Calculated properties

At the PBE level, CrFeAs<sub>2</sub> (Pmc2<sub>1</sub>, no. 26) (remark: doubtful) shows a density of states N(E) averaged over approximately E<sub>F</sub> ± 0.2 eV of 0.588 states/eV per atom and a spin polarization ratio near the Fermi energy of -29.77 %.

According to LAK, AuPdSn<sub>2</sub> (P-31m, no. 162) (on the lattice of AuCuSn2) (remark: doubtful) has a density of states N(E) averaged over approximately E<sub>F</sub> ± 0.4 eV of 0.352 states/eV per atom.

At the PBE level, NbCoAl (Amm2, no. 38) shows a volume per atom of 14.2 Å3/atom.

According to PBE+U, MgFeZn8O10 (P1) has a lattice parameter a of 3.292 Å, a b lattice parameter of 3.302 Å and a lattice parameter c of 26.48 Å.